Simulation summary

Within r2SCAN+rVV10, manganese cluster (n = 2) on a bare MgO(100) substrate (lowest-energy 2D structure, lying flat) is found to have a shortest Mn-Mn distance within the cluster of 2.63 Å, a shortest distance to a surface O atom of 2.08 Å, a net Bader charge on the cluster of -0.03 e, a net Hirshfeld spin moment on the cluster of 9.6 μB and an adhesion energy against the free cluster frozen in this shape (positive if bound) of 2.03 eV.